{"formula": "Rb2NaTmCl6", "sg": "Fm-3m", "xc": "r2SCAN0", "remark": "4f moments left out", "total magnetic moment per atom [μB/atom]": 0.00}
{"formula": "LaUS3", "sg": "Pnma", "xc": "r²SCAN", "remark": "the magnetic order is undecided", "total magnetic moment per atom [μB/atom]": 0.00}
{"formula": "Zr2MoO4(PO4)2 (zirconium molybdenum phosphate)", "sg": "C2/c", "xc": "r2SCAN+U", "total magnetic moment per atom [μB/atom]": 0.00}
{"formula": "ordered Rb0.5Na0.5MnO2", "sg": "C2/m", "xc": "r2SCAN+U+rVV10", "total magnetic moment per atom [μB/atom]": 0.00}
{"formula": "Pd2SbTe", "sg": "Fm-3m", "xc": "r²SCAN", "total magnetic moment per atom [μB/atom]": 0.00}
{"formula": "KYTi2Te6", "sg": "P-31m", "xc": "r2SCAN+rVV10", "total magnetic moment per atom [μB/atom]": 0.00}
{"formula": "MnGaF5", "sg": "C2/c", "xc": "r2SCAN+U", "total magnetic moment per atom [μB/atom]": 0.00}
{"formula": "BaI2 (barium diiodide)", "sg": "Fm-3m", "xc": "r2SCANh", "total magnetic moment per atom [μB/atom]": 0.00}
{"formula": "Cl2O4 (chlorine perchlorate)", "sg": "P21", "xc": "r2SCAN+D4", "total magnetic moment per atom [μB/atom]": 0.00}
{"formula": "TaNi3", "sg": "P4/mmm", "xc": "r²SCAN", "total magnetic moment per atom [μB/atom]": 0.00}
{"formula": "ordered Cs0.5Li0.5F", "sg": "C2/c", "xc": "GGA-PBE", "total magnetic moment per atom [μB/atom]": 0.00}
{"formula": "Li2B11C3", "sg": "Pm", "xc": "r²SCAN", "total magnetic moment per atom [μB/atom]": 0.00}
{"formula": "VSeS", "sg": "P63mc", "xc": "r2SCAN+rVV10", "remark": "the magnetic order is undecided", "total magnetic moment per atom [μB/atom]": 0.00}
{"formula": "ordered Hf0.75Zr0.25N", "sg": "P-6m2", "xc": "GGA-PBE", "total magnetic moment per atom [μB/atom]": 0.00}
{"formula": "TlBiO2Cl2", "sg": "Pmmn", "xc": "r²SCAN", "total magnetic moment per atom [μB/atom]": 0.00}
{"formula": "WSeBr", "sg": "F-43m", "xc": "r2SCAN+D4", "total magnetic moment per atom [μB/atom]": 0.00}
{"formula": "Pt2In3", "sg": "P63/mmc", "xc": "r²SCAN", "total magnetic moment per atom [μB/atom]": 0.00}
{"formula": "NaLa3HgO6", "sg": "R-3c", "xc": "r2SCANh", "total magnetic moment per atom [μB/atom]": 0.00}
{"formula": "Na5Fe4(O2)(PO4)5", "sg": "C2", "xc": "r2SCAN+U", "total magnetic moment per atom [μB/atom]": 0.00}
{"formula": "PaNi", "sg": "Fd-3m", "xc": "r²SCAN", "total magnetic moment per atom [μB/atom]": 0.48}
{"formula": "Pd2PbSb", "sg": "P-6m2", "xc": "LDA", "total magnetic moment per atom [μB/atom]": 0.00}
{"formula": "GdCu2Br5", "sg": "I4/m", "xc": "r2SCAN+rVV10", "total magnetic moment per atom [μB/atom]": 0.00}
{"formula": "LuY5Pt4", "sg": "P4/mbm", "xc": "r²SCAN", "total magnetic moment per atom [μB/atom]": 0.00}
{"formula": "CaMnSn", "sg": "P-62m", "xc": "r²SCAN", "total magnetic moment per atom [μB/atom]": 0.00}